Computed values

r2SCAN gives Ca2Mn2Ge2N (space group C2/m) a bulk modulus of 72 GPa.

r2SCAN gives Ta4Mo3Rh (space group Pmmm) a formation energy of -0.31 eV per atom.